{"compound": "CrZr2B2", "space_group": "P4/mbm, #127", "system": "ferromagnetic configuration", "method": "GGA-PBEsol", "mean density of states in a window of roughly ±0.2 eV centred on EF [states/eV per atom]": 0.718, "maximum spin magnetic moment on a single atom [Bohr magnetons]": 0.000}
{"compound": "TiZnNi2", "space_group": "Fm-3m, #225", "method": "r²SCAN", "average volume per atom [Å^3/atom]": 12.3}